bulk SnO2 (P42/mnm) in which Mo substitutes for 6.25 mol% of the Sn (dopant density 1.7×10²¹ cm⁻³), periodically repeated neutral dopants, lattice constants fixed at the undoped r2SCAN values, no SOC; LAK on r²SCAN geometries (remark: not checked against measurements); mean energy of the minority-spin Mo d level in the conduction band (above the valence band edge): 4.24 eV; bottom of the minority-spin Mo d level in the conduction band (above the valence band edge): 3.86 eV; top of the minority-spin Mo d level in the conduction band (above the valence band edge): 5.08 eV; filling of the minority-spin Mo d level in the conduction band: 0.0 %; share on Mo of the minority-spin Mo d level in the conduction band: 70 %